DFT results

With DFT (PBEsol), we obtain for BaSrZrTiO6 (F-43m, #216) (remark: doubtful) a harmonic average of the effective mass of holes over crystal directions of 1.159 mₑ. With DFT (PBE), we obtain for a sheet of Sn4SeS3 (Pm) (2 layers) a harmonic average of the effective mass of holes over crystal directions of 0.244 mₑ.